DFT results

formula & case & functional & remark & result \\
\hline
amorphous oxide with a metal composition of In:Ga:Zn = 3:1:2 & Zn atom (bonded to 4 O at 1.89 to 2.06 Å), defect-free, melt-quenched sample 1 & LAK on r²SCAN geometries & such values missed their lab check; a learned potential made the glass & ⁶⁷Zn C_Q -13.8 MHz \\
amorphous InGaZnO4 & Zn atom (bonded to 3 O; to 4 O without the defect; 2.61 Å from the defect) at an O vacancy holding one H (charge +1; as H on metal; the missing O was bonded to 2 In and 1 Zn; nearest metals In at 2.0 Å, In at 2.2 Å, Zn at 2.6 Å, Ga at 3.4 Å and Ga at 3.6 Å) & DFT (r2SCAN) & such values missed their lab check; a learned potential made the glass; includes a lasting rearrangement of the glass & ⁶⁷Zn C_Q 52.7 MHz; asymmetry parameter of the nuclear quadrupole interaction 0.27 \\
amorphous indium zinc oxide with an atomic In:Zn ratio of 1:3 & Zn atom (bonded to 4 O; 2.43 Å from the defect) at an O vacancy holding one H (charge -1; as H on metal; the missing O was bonded to 2 In and 2 Zn; nearest metals Zn at 1.8 Å, In at 2.0 Å, In at 2.3 Å, Zn at 2.4 Å and Zn at 3.3 Å) & DFT (r2SCAN) & such values missed their lab check; a learned potential made the glass; it may ionize in a larger cell; metals trap two of the electrons, and in HSE06 such forms are almost never as stable as charge +1 & ⁶⁷Zn C_Q 27.1 MHz; asymmetry parameter of the nuclear quadrupole interaction 0.83 \\
amorphous oxide with a metal composition of In:Ga:Zn = 2:1:1 & Zn atom (bonded to 4 O at 1.93 to 2.03 Å), defect-free, melt-quenched sample 1 & r²SCAN with semicore states & such values missed their lab check; a learned potential made the glass & ⁶⁷Zn C_Q -16.3 MHz \\
amorphous oxide with a metal composition of In:Ga:Zn = 1:2:1 & Zn atom (neighbours O at 1.94, 1.96 and 2.24 Å; H at 1.59 Å; nearest metal Ga at 2.91 Å; 1.59 Å from the defect) at interstitial H (charge -1; as H on metal; nearest metals Zn at 1.6 Å, Ga at 1.8 Å, In at 3.1 Å, Ga at 3.2 Å and Ga at 3.2 Å) & HSE06 on r²SCAN geometries & such values missed their lab check; a learned potential made the glass; usually not the lowest form at this charge & ⁶⁷Zn C_Q 37.0 MHz; asymmetry parameter of the nuclear quadrupole interaction 0.29 \\
amorphous In-Ga-Zn oxide (In:Ga:Zn = 1:1:2) & Zn atom (bonded to 3 O; to 4 O without the defect; 1.98 Å from the defect) at an O vacancy (charge 0; the missing O was bonded to 1 Ga and 2 Zn; nearest metals Ga at 1.5 Å, Zn at 1.6 Å, Zn at 2.0 Å, Zn at 3.5 Å and Zn at 3.6 Å) & HSE06 on r²SCAN geometries & such values missed their lab check; a learned potential made the glass & ⁶⁷Zn C_Q -19.4 MHz \\
amorphous indium zinc oxide with an atomic In:Zn ratio of 1:2 & Zn atom (neighbours O at 1.86, 1.94, 1.98 and 2.23 Å; nearest metal Zn at 2.79 Å; 2.59 Å from the defect) at interstitial H (charge +1; as a hydroxyl; nearest metals Zn at 2.4 Å, Zn at 2.6 Å, Zn at 2.6 Å, In at 2.7 Å and Zn at 2.8 Å) & LAK on r²SCAN geometries & such values missed their lab check; a learned potential made the glass; the sign means little, as η is near 1 & ⁶⁷Zn C_Q 33.5 MHz; asymmetry parameter of the nuclear quadrupole interaction 0.99 \\
amorphous oxide with a metal composition of In:Ga:Zn = 5:1:6 & Zn atom (bonded to 4 O; 3.17 Å from the defect) at an O vacancy (charge +2; the missing O was bonded to 2 In and 1 Ga; nearest metals In at 2.2 Å, Ga at 2.5 Å, Zn at 3.2 Å, Zn at 3.3 Å and In at 3.3 Å) & HSE06 on r²SCAN geometries & such values missed their lab check; a learned potential made the glass; includes a lasting rearrangement of the glass & ⁶⁷Zn C_Q 26.8 MHz \\
amorphous oxide with a metal composition of In:Ga:Zn = 1:3:6 & Zn atom (bonded to 3 O; 2.47 Å from the defect) at interstitial H (charge +1; as a hydroxyl; nearest metals Zn at 2.4 Å, Zn at 2.5 Å, Zn at 2.5 Å, Zn at 2.6 Å and Ga at 2.8 Å) & HSE06 on r²SCAN geometries & such values missed their lab check; a learned potential made the glass & ⁶⁷Zn C_Q 51.9 MHz \\
amorphous oxide with a metal composition of In:Ga:Zn = 2:1:2 & Zn atom (bonded to 4 O; 3.47 Å from the defect) at an O vacancy holding two H (charge 0; as two H on metals; the missing O was bonded to 2 In and 2 Zn; nearest metals In at 2.2 Å, In at 2.2 Å, Zn at 2.6 Å, Zn at 3.1 Å and In at 3.7 Å) & DFT (r2SCAN) & such values missed their lab check; a learned potential made the glass & ⁶⁷Zn C_Q -23.3 MHz; asymmetry parameter of the nuclear quadrupole interaction 0.86 \\
amorphous indium zinc oxide with an atomic In:Zn ratio of 1:5 & Zn atom (neighbours O at 1.92, 1.97, 1.99 and 2.02 Å; nearest metal Zn at 2.71 Å; 2.52 Å from the defect) at interstitial H (charge +1; as a hydroxyl; nearest metals Zn at 2.4 Å, Zn at 2.4 Å, Zn at 2.4 Å, Zn at 2.5 Å and Zn at 2.5 Å) & LAK on r²SCAN geometries & such values missed their lab check; a learned potential made the glass & ⁶⁷Zn C_Q -17.2 MHz; asymmetry parameter of the nuclear quadrupole interaction 0.56 \\
amorphous gallium zinc oxide with an atomic Ga:Zn ratio of 1:2 & Zn atom (bonded to 4 O; 2.94 Å from the defect) at an O vacancy holding two H (charge +2; as one H on metal and a hydroxyl; the missing O was bonded to 1 Ga and 3 Zn; nearest metals Ga at 1.9 Å, Zn at 1.9 Å, Zn at 2.1 Å, Zn at 2.8 Å and Zn at 3.3 Å) & DFT (r2SCAN) & such values missed their lab check; a learned potential made the glass & ⁶⁷Zn C_Q -32.4 MHz; asymmetry parameter of the nuclear quadrupole interaction 0.56 \\